Calculated properties

Y5S7 (C2/m, no. 12) by r²SCAN -> average partial charge on yttrium by Bader partitioning 1.98 e, average partial charge on sulfur by Bader partitioning -1.42 e
Ra2YbB6O12 (R-3, no. 148) by r²SCAN -> average partial charge on radium by Bader partitioning 1.71 e, average partial charge on ytterbium by Bader partitioning 1.73 e, average partial charge on boron by Bader partitioning 2.41 e, average partial charge on oxygen by Bader partitioning -1.63 e
Cs2SnSb (Pmc21, no. 26) by r²SCAN+rVV10 -> average partial charge on cesium by Bader partitioning 0.68 e, average partial charge on tin by Bader partitioning -0.26 e, average partial charge on antimony by Bader partitioning -1.10 e
Sr12Au6In (Im-3, no. 204) by r²SCAN -> average partial charge on strontium by Bader partitioning 1.16 e, average partial charge on gold by Bader partitioning -1.70 e, average partial charge on indium by Bader partitioning -2.81 e
LiVN2 (Pna21, no. 33) by r²SCAN -> average partial charge on lithium by Bader partitioning 0.89 e, average partial charge on vanadium by Bader partitioning 2.00 e, average partial charge on nitrogen by Bader partitioning -1.45 e
Cu2SnF8 (C2/m, no. 12) by r²SCAN+U -> average partial charge on copper by Bader partitioning 1.48 e, average partial charge on tin by Bader partitioning 2.87 e, average partial charge on fluorine by Bader partitioning -0.73 e
Ba2PtCuAl4 (Amm2, no. 38) by r²SCAN -> average partial charge on barium by Bader partitioning 1.16 e, average partial charge on platinum by Bader partitioning -3.71 e, average partial charge on copper by Bader partitioning -2.17 e, average partial charge on aluminum by Bader partitioning 0.89 e
AgInHfS4 (Imma, no. 74) by r²SCAN -> average partial charge on silver by Bader partitioning 0.49 e, average partial charge on indium by Bader partitioning 1.46 e, average partial charge on hafnium by Bader partitioning 2.29 e, average partial charge on sulfur by Bader partitioning -1.06 e
Pd2Cu3Zn3 (Pmmm, no. 47) by r²SCAN -> average partial charge on palladium by Bader partitioning -0.53 e, average partial charge on copper by Bader partitioning 0.02 e, average partial charge on zinc by Bader partitioning 0.33 e
YPd5In2 (I4/mmm) by r²SCAN -> average partial charge on yttrium by Bader partitioning 1.76 e, average partial charge on palladium by Bader partitioning -0.60 e, average partial charge on indium by Bader partitioning 0.61 e
Hf2Ni5Cu2 (C2/m) by r²SCAN -> average partial charge on hafnium by Bader partitioning 1.64 e, average partial charge on nickel by Bader partitioning -0.53 e, average partial charge on copper by Bader partitioning -0.32 e
C16H18Cl2O2Sn (P-1) by r²SCAN+rVV10 -> average partial charge on tin by Bader partitioning 1.84 e, average partial charge on hydrogen by Bader partitioning 0.06 e, average partial charge on carbon by Bader partitioning 0.05 e, average partial charge on oxygen by Bader partitioning -1.18 e, average partial charge on chlorine by Bader partitioning -0.65 e
BaCa3Rh (P1, no. 1) by r²SCAN -> average partial charge on barium by Bader partitioning 0.79 e, average partial charge on calcium by Bader partitioning 0.82 e, average partial charge on rhodium by Bader partitioning -3.27 e
La3Ti2N6 (I4/mmm, no. 139) by r²SCAN -> average partial charge on lanthanum by Bader partitioning 1.91 e, average partial charge on titanium by Bader partitioning 1.97 e, average partial charge on nitrogen by Bader partitioning -1.61 e
Ag5Sn2Te7 (C2) by r²SCAN+rVV10 -> average partial charge on silver by Bader partitioning 0.13 e, average partial charge on tin by Bader partitioning 0.79 e, average partial charge on tellurium by Bader partitioning -0.32 e
Rh3Ga (Imm2) by r²SCAN -> average partial charge on rhodium by Bader partitioning -0.21 e, average partial charge on gallium by Bader partitioning 0.63 e